HSE06 run on near-interfacial V_O in an amorphous ZrO2/Al2O3 bilayer, both layers amorphous, a-Al2O3 side, 3.1 Å from interface 2, site with 3 Al nearest neighbors (remark: one site in one model; the defect moves or rebonds away from this site; not converged with the cell's size; a lower structure may be missing; this method missed its lab check) finished: +2/0 CTL referenced to the VBM of amorphous ZrO2 = 4.24 eV, (+2/0) charge transition level below the CBM of amorphous ZrO2 = 0.82 eV, +2/0 CTL referenced to the VBM of amorphous Al2O3 = 3.95 eV, (+2/0) charge transition level below the CBM of amorphous Al2O3 = 1.49 eV